Q: What does GW (G0W0 from r²SCAN) give for 4H-zinc sulfide (+1% biaxial (11-20) strain at constant perpendicular cell length)?
A: The calculated smallest direct gap is 3.400 eV and the median energy of the optical transitions is 7.598 eV.
When unstrained ZnS (4H, P63mc) is measured, the band gap is 3.85 eV.

Task: estimate the DD-r²SCANH result for MgBaNH (space group P6<sub>3</sub>mc).
Answer: calculated smallest direct gap 3.304 eV and median energy of the optical transitions 6.312 eV

Q: What does r²SCAN+D3(BJ) give for C9H5N (space group P-1) (at 0.5 GPa)?
A: The calculated smallest direct gap is 3.134 eV.

Task: estimate the GW (G0W0 from HSE06) result for SrBaCl<sub>4</sub> (space group P4/mmm).
Answer: calculated smallest direct gap 7.997 eV

Q: What does r²SCAN give for Ca<sub>3</sub>BaS<sub>4</sub> (space group Cmmm)?
A: The calculated smallest direct gap is 2.632 eV.

Q: What does TASK give for ZnBa<sub>3</sub>N<sub>2</sub>O (space group P4/mmm)?
A: The calculated smallest direct gap is 1.247 eV.

Q: What does LDA give for AlTlPAs (space group Pmm2) (at the lattice parameters of InAlPAs) (remark: doubtful: the gap is so narrow that the bands may be crossed or inverted)?
A: The calculated smallest direct gap is 0.144 eV.

Q: What does GGA-PBEsol give for Ba2Al2O5 (space group Immm)?
A: The calculated smallest direct gap is 2.358 eV.